First-principles data

According to HSE06 ΔSCF on r2SCAN+rVV10 geometries, a surface Al atom (bonded to 3 O, and to Cl of the adsorbate; 0.3 Å above the adsorbate-free surface's top heavy atom) beside intact adsorbed SiH3Cl on Al<sub>2</sub>O<sub>3</sub>(0001) (α phase, clean surface) (adsorbed at a surface density of 0.73 × 10¹⁴ per cm²) (remark: its lab check passed, but had no case like this; partly dissociated, with a bond stretched by over 18%; at best metastable, as a reacted form is lower; a bond of the surface opens) has an Al 2p3/2 relative binding energy (substrate line set to zero) of -0.24 eV.
At the PBEsol ΔSCF on r2SCAN+rVV10 geometries level, a surface Al atom (bonded to 3 N, and to N of the adsorbate; level with the adsorbate-free surface's top heavy atom; one of 2 alike) beside the adsorbed product of the step N2H4 → NHNH2* + H* (N2H4 dissociates at a bond to H) on bare AlN(10-10) (coverage 1.08 per nm²) (remark: its lab check passed, but had no case like this; the product may have lower forms) shows an Al 2p3/2 relative binding energy (substrate line set to zero) of 0.28 eV.